Relaxed structures from a DFT study of the reaction Al(CH3)2Cl* → Al(CH3)2* + Cl* on Al-terminated Al3Ti(110) precovered with 3.6 N(CH3)2 per nm²

They can include metastable forms and reference structures, such as a clean host or a free molecule. Learned potentials proposed many of the starting structures, and made any amorphous part.

A slab (Al66C10H30N5Ti18), relaxed in rev-vdW-DF2 with the first 48 atoms held:
129
Lattice="10.842 0 0 -2.7105 12.9145 0 0 0 27.5" pbc="T T F"
Al 1.355 2.152 6
Al 4.066 2.152 6
Al 6.776 2.152 6
Al 9.487 2.152 6
Al -1.355 6.457 6
Al 1.355 6.457 6
Al 4.066 6.457 6
Al 6.776 6.457 6
Al -1.355 10.762 6
Al 1.355 10.762 6
Al 4.066 10.762 6
Al 6.776 10.762 6
Al 0 0 7.355
Ti 2.711 0 7.355
Al 5.421 0 7.355
Ti 8.132 0 7.355
Ti 0 4.305 7.355
Al 2.71 4.305 7.355
Ti 5.421 4.305 7.355
Al 8.132 4.305 7.355
Al 0 8.61 7.355
Ti 2.711 8.61 7.355
Al 5.421 8.61 7.355
Ti 8.131 8.61 7.355
Al 1.355 2.152 8.71
Al 4.066 2.152 8.71
Al 6.776 2.152 8.71
Al 9.487 2.152 8.71
Al -1.355 6.457 8.71
Al 1.355 6.457 8.71
Al 4.066 6.457 8.71
Al 6.776 6.457 8.71
Al -1.355 10.762 8.71
Al 1.355 10.762 8.71
Al 4.066 10.762 8.71
Al 6.776 10.762 8.71
Ti 0 0 10.066
Al 2.711 0 10.066
Ti 5.421 0 10.066
Al 8.132 0 10.066
Al 0 4.305 10.066
Ti 2.71 4.305 10.066
Al 5.421 4.305 10.066
Ti 8.132 4.305 10.066
Ti 0 8.61 10.066
Al 2.711 8.61 10.066
Ti 5.421 8.61 10.066
Al 8.131 8.61 10.066
Al 4.073 2.153 11.373
Al 6.785 2.159 11.416
Al 9.466 2.158 11.391
Al -1.35 6.471 11.432
Al 1.349 6.46 11.428
Al 4.076 6.472 11.421
Al 6.771 6.469 11.439
Al -1.345 10.76 11.362
Al 1.358 10.764 11.4
Al 4.066 10.765 11.363
Al 1.353 2.142 11.456
Al 6.79 10.767 11.455
Ti -0.016 4.267 12.734
Ti 5.407 4.287 12.706
Ti 2.711 8.627 12.745
Ti 5.407 12.847 12.728
Ti 0.016 12.897 12.749
Al 0.009 8.62 12.847
Ti 8.147 8.639 12.757
Al 8.118 4.349 12.922
Al 5.43 8.638 12.872
Al 10.827 0.028 13.012
Al 2.728 12.908 12.973
Al 2.684 4.277 13.063
Al 4.082 2.131 13.986
Al 4.038 10.746 13.987
Al -1.33 10.766 13.974
Al 1.357 10.764 14.048
Al 6.733 2.21 14.095
Al 9.468 2.195 14.076
Al 1.371 6.532 14.132
Al 4.021 6.509 14.102
Al 6.785 6.548 14.172
Al 9.467 6.543 14.156
Al 1.352 2.146 14.317
Al 6.789 10.703 14.415
N 8.11 2.19 15.554
N 5.349 6.501 15.596
N 0.022 6.604 15.612
H 8.107 0.077 15.656
H 5.329 4.383 15.82
H 0.003 8.719 15.826
H 0.065 4.493 15.922
H 5.373 8.599 15.898
H 8.146 4.275 15.959
H 0.291 0.179 16.234
N 1.368 1.995 16.177
C 8.07 0.94 16.336
N 6.82 10.629 16.277
C 5.262 5.291 16.439
H -2.003 10.017 16.383
C 8.148 3.318 16.501
H 2.567 3.702 16.454
C 0.079 5.427 16.505
C 5.28 7.677 16.483
C 0.047 7.818 16.453
H 4.788 11.114 16.63
C 1.002 0.762 16.843
H 7.14 0.88 16.933
H 1.882 0.108 17.039
H 8.933 0.884 17.021
C 2.298 2.767 16.971
H 4.302 5.272 16.987
H 4.32 7.693 17.032
C 7.977 10.214 17.042
H 9.058 3.26 17.122
H 1.004 5.449 17.108
H -0.815 7.825 17.144
H 0.976 7.855 17.051
H 3.247 2.214 17.175
H 7.271 3.285 17.171
H 6.078 5.283 17.182
H -0.779 5.431 17.2
H 6.102 7.649 17.22
C 5.71 10.858 17.178
H 7.783 9.28 17.615
H 0.525 0.962 17.827
H 5.488 9.959 17.791
H 8.285 10.986 17.778
H 5.922 11.676 17.899
H 1.868 3.033 17.96
